1. the gas-phase dissociative ionization e⁻ + HfCp2(NH2) → HfCp(NH2)⁺ + Cp + 2 e⁻: r²SCAN-D4//ωB97X-D3(BJ) (remark: not checked against measurements) thermochemical threshold energy at 0 K 10.50 eV
2. formation of the WBr⁺/Cl⁻ ion pair in electron collisions with free WClBr molecules: r²SCAN-D4//ωB97X-D3(BJ) (remark: not checked against measurements; a ground state's spin is unsure) thermochemical threshold energy at 0 K 8.83 eV
3. formation of the CF$_3$CF⁺/H⁻ ion pair in electron collisions with free CF$_3$CHF molecules, parent molecule: 1,2,2,2-tetrafluoroethyl radical: PBE0-D3(BJ)//ωB97X-D3(BJ) (remark: not checked against measurements) thermochemical threshold energy at 0 K 13.87 eV
4. gas-phase electron-impact dissociative ionization e + TiCl$_3$(OH) → TiCl$_3$⁺ + OH + 2e: ωB97M-V//ωB97X-D3(BJ) (remark: not checked against measurements) thermochemical threshold energy at 0 K 13.36 eV
5. formation of the CoCl(OH)⁺/Cl⁻ ion pair in electron collisions with free CoCl$_2$(OH) molecules: r²SCAN-D4//ωB97X-D3(BJ) (remark: not checked against measurements) thermochemical threshold energy at 0 K 8.55 eV
6. the gas-phase dissociative ionization e⁻ + FeMe2 → FeMe + CH3⁺ + 2 e⁻: ωB97M-V//ωB97X-D3(BJ) (remark: not checked against measurements) thermochemical threshold energy at 0 K 12.24 eV
7. electron-induced cleavage of a free Pt(CO)$_2$(NH$_3$) molecule into neutral Pt(CO)$_2$, the NH$_3$⁺ fragment ion and 2 outgoing electrons: r²SCAN-D4//ωB97X-D3(BJ) (remark: not checked against measurements) thermochemical threshold energy at 0 K 10.52 eV
8. the gas-phase dissociative ionization e⁻ + YI2(OH) → YI(OH)⁺ + I + 2 e⁻: CCSD(T)//ωB97X-D3(BJ) (remark: not checked against measurements) thermochemical threshold energy at 0 K 10.00 eV
9. process e⁻ + In(NCO)$_2$ → In(NCO) + NCO⁻ (dissociative attachment, gas phase): CCSD(T)//ωB97X-D3(BJ) (remark: not checked against measurements) thermochemical threshold energy at 0 K -1.90 eV
10. the gas-phase ion-pair formation e⁻ + WCp(CO)(NO) → WCp(NO)⁻ + CO⁺ + e⁻: ωB97M-V//ωB97X-D3(BJ) (remark: not checked against measurements; a ground state's spin is unsure) thermochemical threshold energy at 0 K 15.08 eV
11. dissociative electron capture by gaseous TeH(NCO) to give Te(NCO)⁻ and atomic hydrogen: ωB97M-V//ωB97X-D3(BJ) (remark: not checked against measurements) thermochemical threshold energy at 0 K 0.09 eV
12. gas-phase electron-impact dissociative ionization e + CoCl$_2$(OH$_2$) → CoCl$_2$⁺ + H$_2$O + 2e: ωB97M-V//ωB97X-D3(BJ) (remark: not checked against measurements) thermochemical threshold energy at 0 K 11.52 eV
13. gas-phase dissociative ionization e⁻ + nPrOH → CH3CH2CH2O⁺ (rearranged) + H + 2 e⁻, parent molecule: 1-propanol: B2GP-PLYP-D3(BJ)//ωB97X-D3(BJ) (remark: this method's mean absolute error is over its lab check's limit) thermochemical threshold energy at 0 K 10.43 eV
14. the gas-phase dissociative ionization e⁻ + Ti(OH)4 → Ti(OH)3 + OH⁺ + 2 e⁻: CCSD(T)//ωB97X-D3(BJ) (remark: not checked against measurements) thermochemical threshold energy at 0 K 17.50 eV
15. gas-phase dissociative ionization e⁻ + AsCl2(NEtMe) → AsCl(NEtMe) + Cl⁺ + 2 e⁻: B2GP-PLYP-D3(BJ)//ωB97X-D3(BJ) (remark: not checked against measurements) thermochemical threshold energy at 0 K 16.18 eV
16. dissociation of an isolated FeF(CO)$_4$ molecule into Fe(CO)$_4$ and F⁻ upon capture of a free electron: ωB97M-V//ωB97X-D3(BJ) (remark: not checked against measurements; a ground state's spin is unsure) thermochemical threshold energy at 0 K 0.63 eV
17. gas-phase dissociative electron attachment e⁻ + c-C2H4O → C2H3O⁻ (SMILES [CH]1CO1) + H, parent molecule: ethylene oxide: PBE0-D3(BJ)//ωB97X-D3(BJ) (remark: not checked against measurements) thermochemical threshold energy at 0 K 3.96 eV
18. gas-phase dissociative ionization e⁻ + Ru(Me-amd)(CO) → Ru(CO) + Me-amd⁺ (rearranged) + 2 e⁻, Me-amd: N,N'-dimethylacetamidinato: PBE0-D3(BJ)//ωB97X-D3(BJ) (remark: not checked against measurements) thermochemical threshold energy at 0 K 11.56 eV
19. gas-phase ion-pair formation e⁻ + MoO(NMe2)2 → MoO(NMe2)⁺ + NMe2⁻ + e⁻: ωB97M-V//ωB97X-D3(BJ) (remark: not checked against measurements) thermochemical threshold energy at 0 K 9.93 eV
20. Zn(SiH$_3$)⁺ + H + 2e⁻ channel in electron ionization of gaseous ZnH(SiH$_3$): CCSD(T)//ωB97X-D3(BJ) (remark: not checked against measurements) thermochemical threshold energy at 0 K 10.09 eV
21. gas-phase dissociative electron attachment e⁻ + Co(tmeda) → Co⁻ + tmeda, tmeda: tetramethylethylenediamine: ωB97M-V//ωB97X-D3(BJ) (remark: not checked against measurements; a ground state's spin is unsure) thermochemical threshold energy at 0 K 0.08 eV
22. gas-phase reaction e + SeI$_4$ → SeI$_3$ + I⁺ + 2e: CCSD(T)//ωB97X-D3(BJ) (remark: not checked against measurements) thermochemical threshold energy at 0 K 10.80 eV
23. gas-phase dissociative ionization e⁻ + PCl2(NEt2) → PCl(NEt2) + Cl⁺ + 2 e⁻: r²SCAN-D4//ωB97X-D3(BJ) (remark: not checked against measurements) thermochemical threshold energy at 0 K 16.47 eV
24. dissociative electron capture by gaseous BFBr$_2$ to give BBr$_2$⁻ and atomic fluorine: B2GP-PLYP-D3(BJ)//ωB97X-D3(BJ) (remark: not checked against measurements) thermochemical threshold energy at 0 K 5.46 eV
25. gas-phase dissociative ionization e⁻ + InMe2(OiPr) → InMe(OiPr) + CH3⁺ + 2 e⁻: PBE0-D3(BJ)//ωB97X-D3(BJ) (remark: not checked against measurements) thermochemical threshold energy at 0 K 12.51 eV
26. GeH$_2$F⁺ + Cl + 2e⁻ channel in electron ionization of gaseous GeH$_2$FCl: r²SCAN-D4//ωB97X-D3(BJ) (remark: not checked against measurements) thermochemical threshold energy at 0 K 12.53 eV
27. gas-phase DEA reaction AlCl3(AsH3) + e⁻ → AlCl2(AsH3) + Cl⁻: B2GP-PLYP-D3(BJ)//ωB97X-D3(BJ) (remark: not checked against measurements) thermochemical threshold energy at 0 K 1.64 eV
28. the gas-phase dissociative electron attachment e⁻ + NbO(OMe) → NbO⁻ + OCH3: PBE0-D3(BJ)//ωB97X-D3(BJ) (remark: not checked against measurements) thermochemical threshold energy at 0 K 3.04 eV
29. formation of the MoCl⁺/O⁻ ion pair in electron collisions with free MoOCl molecules: B2GP-PLYP-D3(BJ)//ωB97X-D3(BJ) (remark: not checked against measurements) thermochemical threshold energy at 0 K 13.06 eV
30. gas-phase dissociative ionization e⁻ + TiMeF2 → TiF2 + CH3⁺ + 2 e⁻: B2GP-PLYP-D3(BJ)//ωB97X-D3(BJ) (remark: not checked against measurements) thermochemical threshold energy at 0 K 12.48 eV
31. gas-phase dissociative electron attachment e⁻ + GaMe2(OH2) → GaMe(OH2)⁻ (as loosely held pieces) + CH3: r²SCAN-D4//ωB97X-D3(BJ) (remark: not checked against measurements) thermochemical threshold energy at 0 K 1.33 eV
32. fragmentation of an isolated SiF$_2$(NH$_2$) molecule into SiF$_2$⁻ and NH$_2$ upon electron attachment: PBE0-D3(BJ)//ωB97X-D3(BJ) (remark: not checked against measurements) thermochemical threshold energy at 0 K 2.20 eV